Simulation summary

Crystal, System, Functional, Remark, Result
a 5-layer stack of BN in Ab Bc Cb Bc Ab stacking, "sites lettered from the bottom, anions in capitals", rev-vdW-DF2, not checked against measurements; this method probably binds layers somewhat too strongly, interlayer binding energy Eb per interface 21.21 meV/Å²
"MoSe2 (3 ML, layer sequence AbA BcB AbA)", "bottom-up stacking notation, uppercase anions", optB86b-vdW, not checked against measurements; sensitive to the choice of valence shells, interlayer binding energy Eb per interface 24.95 meV/Å²
single-layer PtSe2 stacked on polar single-layer CuInP2Se6, "√3×√3 PtSe2 on the Cu side of the 1×1 polar layer, rotated 30°, polar layer strained to match and polarized toward the interface", rev-vdW-DF2, not checked against measurements; sensitive to the choice of valence shells, interlayer binding energy 20.17 meV/Å²; spacing of the atomic planes bounding the van der Waals gap 3.010 Å
parallel bilayer of H-WTe2 on ZrS2 sliding from AbC AbA to AbC BcB stacking, "sites labeled bottom to top, uppercase for anions and lowercase for cations, strained to the same lattice parameter", DFT (LDA), "not checked against measurements; rough, as the gap is nearly or fully closed; the LDA lacks long-range dispersion", interlayer binding energy (in AbC AbA stacking) 16.51 meV/Å²
a bilayer of H-MoSeTe (Te-Mo-Se from the bottom) on H-MoSeTe (Se-Mo-Te from the bottom) sliding from AbA BaB to AbA CbC stacking, "sites lettered from the bottom, anions in capitals", rev-vdW-DF2, not checked against measurements; sensitive to the choice of valence shells, interlayer Eb (AbA BaB) 24.19 meV/Å²; activation barrier Ea for lateral sliding from the AbA BaB stacking order 51.05 meV per unit cell; interlayer slip barrier per unit area from the AbA BaB-stacked structure 5.073 meV/Å²; activation energy for interlayer sliding from AbA CbC stacking 0.76 meV per unit cell; peak interfacial shear stress for layers sliding out of the AbA BaB configuration 906 MPa
4-layer MoS2 slab with stacking order AbA-BcB-AbA-BaB, "bottom-up stacking notation, uppercase anions", rev-vdW-DF2, not checked against measurements; this method probably binds layers somewhat too strongly, interlayer binding energy Eb per interface 22.69 meV/Å²
parallel bilayer of CdI2-type ZnBr2 on SnS2 sliding from AbC AbC to AbC BcA stacking, "sites labeled bottom to top, uppercase for anions and lowercase for cations, strained to the same lattice parameter", rev-vdW-DF2, not checked against measurements; sensitive to the choice of valence shells, interlayer binding energy in AbC AbC stacking 15.00 meV/Å²; Eb for sliding from AbC AbC stacking 16.32 meV per unit cell; interlayer sliding barrier per area (AbC AbC start) 1.375 meV/Å²; sliding energy barrier from AbC BcA stacking 9.81 meV per unit cell; ideal interlayer shear strength for sliding from AbC AbC stacking 296 MPa